Ba$_{3}$MgLa$_{3}$Se$_{8}$ [R-3m, no. 166], neutral lanthanum-on-barium antisite (LaBa), 30 atoms per supercell
functional: HSE06
density of states within about 0.4 eV of the Fermi energy: 0.230 states/eV per atom

Sc$_{3}$SnO [Pm-3m, no. 221], carbon substituting for oxygen (CO), site fraction 1/8
functional: PBEsol
density of states within about 0.4 eV of the Fermi energy: 0.878 states/eV per atom

Sc$_{2}$Hf$_{2}$N$_{3}$ [P-1, no. 2], neutral carbon in an interstitial position (C$_{i}$), 28 atoms per supercell
functional: HISS
density of states within about 0.4 eV of the Fermi energy: 0.229 states/eV per atom

ScMn$_{3}$S$_{4}$ [Pm-3m, no. 221]
functional: PBEsol
remark: not the ground state
density of states within about 0.4 eV of the Fermi energy: 0.529 states/eV per atom
electron spin polarization in an energy window around E$_{F}$: -34.51 %
VRH shear modulus G: 43.02 GPa
polycrystalline Young's modulus (Hill): 107.5 GPa
highest Γ-point phonon frequency of the simulation cell: 351.2 cm^-1
largest atomic spin magnetic moment: 3.943 μ_B

CsTcCl$_{6}$ [R-3m, no. 166], neutral native technetium interstitial (Tc$_{i}$), 32 atoms per supercell
functional: r2SCAN+SOC
density of states within about 0.4 eV of the Fermi energy: 0.945 states/eV per atom

Ti$_{4}$O$_{5}$ [I4/m, no. 87], selenium substituting for oxygen (SeO) (5-fold site), site fraction 1/20
functional: SG4
density of states within about 0.4 eV of the Fermi energy: 0.479 states/eV per atom

PtTaNbS4Se2 [Cm]
functional: r2SCAN+rVV10
density of states within about 0.4 eV of the Fermi energy: 0.148 states/eV per atom

UV$_{2}$ [Fd-3m, no. 227]
functional: PBEsol
density of states within about 0.4 eV of the Fermi energy: 1.753 states/eV per atom

MnCoPt4Ni8 [P-1]
functional: r2SCAN
density of states within about 0.4 eV of the Fermi energy: 0.916 states/eV per atom
electron spin polarization in an energy window around E$_{F}$: -64.52 %
largest atomic spin magnetic moment: 3.911 μ_B
enthalpy of mixing ΔH$_{mix}$ from the C2/m end members CoPt$_{2}$Ni$_{4}$ and MnPt$_{2}$Ni$_{4}$: -8.823 meV atom⁻¹

Fe$_{2}$CoGe [P4/mmm, no. 123]
functional: PBEsol
density of states within about 0.4 eV of the Fermi energy: 0.976 states/eV per atom
electron spin polarization in an energy window around E$_{F}$: -48.69 %
largest atomic spin magnetic moment: 2.242 μ_B

Hf$_{2}$ZrPd$_{9}$ [P4/mmm, no. 123], neutral zirconium-on-hafnium antisite (ZrHf), 24 atoms per supercell
functional: PBEsol
remark: doubtful: the average over energy may be far from the value at the Fermi level itself, and can even change the other way
density of states within about 0.4 eV of the Fermi energy: 0.613 states/eV per atom

Ta$_{3}$CrSe$_{8}$ [P-6m2, no. 187], antimony substituting for tantalum (SbTa) (site 2 of 2), site fraction 1/9
functional: HSE06
remark: not the ground state
density of states within about 0.4 eV of the Fermi energy: 0.282 states/eV per atom
electron spin polarization in an energy window around E$_{F}$: 16.31 %
largest atomic spin magnetic moment: 3.160 μ_B